Computed values

transition-state theory on optB88-vdW//r2SCAN+rVV10 gives the reaction C4H10O3P* → C4H10O2P* + O* at a full inhibitor layer of butylphosphonic acid (bound by BuPO3H2 → PC4H10O3* + ½ H2; 5.9 per nm²) on pristine Mo(110) (cell footprint 1.54 nm²) (remark: r2SCAN+rVV10 missed its lab check on layers' densities and losses; a structure isn't fully relaxed; other bonds change too; the products may lie far above their lowest places) a log10 of the backward rate constant (s⁻¹) at 250 °C of 0.8.